Simulation summary

| crystal | space group | case | method | remark | result |
|---|---|---|---|---|---|
| monoclinic As6GeSn5 | Cm, #8 | - | rVV10 | - | shear modulus (Hill average) 19.77 GPa; Young's modulus (Hill average) 49.55 GPa; highest zone-centre vibration of the computed cell 233.8 cm⁻¹; energy of mixing from GeAs and SnAs in the C2/m structure 6.955 meV/atom; Poisson's ratio (Hill average) 0.253 |
| tetragonal AlFe2Si | P4/mmm, #123 | -3.6% biaxial strain in the (100) plane | MACE-MPA-0 (machine-learned potential) | - | lowest optical phonon at the zone centre (negative if imaginary) 208.6 cm⁻¹ |
| monoclinic BaHfO5Si | C2/c, #15 | - | HSE06+BSE | - | binding energy of the lowest direct exciton 0.977 eV; refractive index at 589 nm with excitons 1.955 |
| rhombohedral ordered Cd0.75Hg0.25S0.5Te0.5 | R3m, #160 | - | Stillinger-Weber (force field) | - | shear modulus (Hill average) 23.58 GPa; Young's modulus (Hill average) 60.86 GPa; elastic constant C11 77.03 GPa; elastic constant C12 30.61 GPa; elastic constant C13 32.32 GPa; elastic constant C33 92.92 GPa |
| cubic AlPdSn | F-43m, #216 | - | LDA | - | density of states within about 0.4 eV of the Fermi level 0.318 states/eV per atom; energy of mixing from PdAl2 and PdSn2 in the Fm-3m structure -0.897 meV/atom |
| monoclinic AsNaO5Zr | C2/c, #15 | - | r²SCAN0+SOC | - | volume 13 Å³/atom |
| rhombohedral ordered Ba0.5Sr0.5TeO3 | R-3, #148 | - | MACE-MPA-0+D3(BJ) (machine-learned potential) | - | formation energy -2.1 eV/atom |
| rhombohedral CIn2O | R-3m, #166 | - | r²SCAN | without LO-TO splitting | highest zone-center phonon frequency 547 cm-1 |